Relaxed structures from a DFT study of the aqueous cleavage of the Si-O bond of Si(OH)3-OSi(NH2)3 (a cluster model of silicon oxynitride) by H3PO4; 3 further explicit waters

They can include metastable forms and fragments. Learned potentials proposed many of the starting structures.

The reactants' complex (18 H, 3 N, 11 O, 1 P and 2 Si atoms, singlet), relaxed in B3LYP-D4 in a continuum of water:
35
pbc="F F F"
N -0.282 -2.088 0.231
Si -1.785 -1.652 -0.726
N -3.155 -2.433 -0.144
N -1.412 -2.141 -2.293
O -1.914 -0.068 -0.395
Si -1.454 1.489 -0.375
O -1.126 1.856 1.186
O -2.747 2.295 -0.967
O -0.159 1.776 -1.32
O 2.185 1.525 -0.131
P 2.672 0.141 0.233
O 4.269 0.078 0.133
O 2.436 -0.135 1.782
O 2.147 -0.989 -0.608
O -0.107 -0.325 2.516
O 1.08 3.256 1.616
O 0.988 -0.327 -3.021
H 0.611 -1.707 -0.175
H -0.319 -1.691 1.189
H -3.698 -2.066 0.634
H -3.334 -3.42 -0.31
H -0.573 -1.762 -2.742
H -2.163 -2.28 -2.967
H -0.351 2.46 1.388
H -2.686 3.257 -1.068
H 0.748 1.686 -0.904
H -0.156 -3.103 0.32
H 4.727 0.829 0.548
H 1.476 -0.179 2.076
H -0.576 0.472 2.168
H -0.302 -0.369 3.464
H 1.47 -0.597 -2.204
H 1.405 3.134 2.521
H 0.46 0.431 -2.711
H 1.627 2.648 1.055

The products' complex (18 H, 3 N, 11 O, 1 P and 2 Si atoms, singlet), relaxed in B3LYP-D4 in a continuum of water:
35
pbc="F F F"
N 1.259 -1.593 1.865
Si -0.258 -2.176 1.449
N -0.516 -3.707 2.112
N -0.434 -2.486 -0.358
O -1.329 -0.965 1.683
Si 0.221 2.132 1.014
O 1.654 1.37 1.036
O -0.72 1.594 2.227
O 0.489 3.728 1.233
O -0.542 1.932 -0.428
P -0.824 1.015 -1.706
O -0.479 1.977 -2.92
O -2.286 0.699 -1.777
O 0.13 -0.159 -1.67
O -3.409 -0.778 0.135
O 2.653 0.602 -1.324
O 2.045 2.751 -2.91
H 1.524 -0.618 1.716
H 2.059 -2.208 1.981
H -0.33 -3.885 3.097
H -1.229 -4.338 1.75
H 0.215 -3.206 -0.699
H -0.238 -1.6 -0.905
H 2.12 1.123 0.194
H -2.174 -0.905 1.13
H -0.269 4.331 1.265
H -1.378 -2.794 -0.628
H 0.477 2.299 -2.937
H 2.433 2.036 -2.351
H -3.035 -0.207 -0.594
H -4.136 -0.265 0.52
H 3.349 -0.066 -1.407
H 1.788 0.157 -1.541
H 2.162 3.567 -2.399
H -0.992 0.645 2.148

An intermediate (18 H, 3 N, 11 O, 1 P and 2 Si atoms, singlet), relaxed in B3LYP-D4 in a continuum of water:
35
pbc="F F F"
N -3.606 0.148 -0.408
Si -2.14 -0.158 0.367
N -2.366 -0.148 2.041
N -1.562 -1.876 0.041
O -1.022 0.766 -0.359
Si 0.624 1.053 -0.301
O 0.572 2.114 -1.688
O 1.715 0.051 -1.123
O 1.185 2.218 0.772
O 2.112 -0.919 3.025
P 1.498 -1.332 1.635
O 0.672 -2.562 1.789
O 2.737 -1.548 0.66
O 0.711 -0.136 1.08
O -0.751 0.604 -3.619
O 2.773 1.596 2.905
O -0.115 -1.837 -2.428
H -3.649 0.489 -1.364
H -4.483 -0.266 -0.102
H -2.954 0.56 2.475
H -1.64 -0.472 2.677
H -2.334 -2.552 0.086
H -1.129 -1.954 -0.909
H -0.045 2.855 -1.602
H 2.041 0.412 -1.961
H 1.356 3.081 0.366
H 2.444 0.043 3.034
H -0.837 -2.203 0.715
H 2.582 -1.025 -0.178
H -0.26 1.195 -2.996
H -0.328 0.736 -4.48
H 2.227 1.872 2.124
H 3.694 1.745 2.639
H 0.69 -1.511 -1.984
H -0.414 -1.041 -2.93
